Computed values

Calculations on a single Pt adatom at a close-packed step of Ag(100) with transition-state theory on r2SCAN+rVV10 (remark: this method missed its lab check on barriers; the adatom is metastable, as it's lower once it enters or rearranges the surface; the prefactor is assumed, and may be tenfold off) yield an exchange-mediated step-descent rate per path, 25 °C of 3e+06 s⁻¹, an exchange-mediated step-descent rate per path, 100 °C of 4.6e+07 s⁻¹, an exchange-mediated step-descent rate per path, 250 °C of 1e+09 s⁻¹ and an exchange-mediated step-descent rate per path, 400 °C of 5.8e+09 s⁻¹. Calculations on a lone Ni adatom at a square-microfaceted A step on Pd(111) with transition-state theory on PBEsol (remark: the same calculation in r2SCAN+rVV10 missed its lab check on barriers; the prefactor is assumed, and may be tenfold off) yield an exchange-mediated step-descent rate per path, 25 °C of 1.2e+07 s⁻¹, an exchange-mediated step-descent rate per path, 100 °C of 1.4e+08 s⁻¹, an exchange-mediated step-descent rate per path, 250 °C of 2.4e+09 s⁻¹ and an exchange-mediated step-descent rate per path, 400 °C of 1.2e+10 s⁻¹. Calculations on In/Pt(111) (single adatom, B step, triangular microfacet) with transition-state theory on r2SCAN+rVV10 with PBEsol's prefactor (remark: this method missed its lab check on barriers; the slab's magnetism may be an artefact; the prefactor is assumed, and may be tenfold off) yield an exchange-mediated step-descent rate per path, 25 °C of 0.18 s⁻¹, an exchange-mediated step-descent rate per path, 100 °C of 69 s⁻¹, an exchange-mediated step-descent rate per path, 250 °C of 63000 s⁻¹ and an exchange-mediated step-descent rate per path, 400 °C of 2.7e+06 s⁻¹. Calculations on a single Al adatom at a B step (with a triangular microfacet), with Ta in every second site of its edge, of Al(111) with transition-state theory on RPBE with r2SCAN+rVV10's prefactor (remark: the same calculation in r2SCAN+rVV10 missed its lab check on barriers; the added element's arrangement is assumed; the prefactor is assumed, and may be tenfold off) yield an exchange-mediated step-descent rate per path, 25 °C of 2.2e+10 s⁻¹ and an exchange-mediated step-descent rate per path, 100 °C of 5.8e+10 s⁻¹.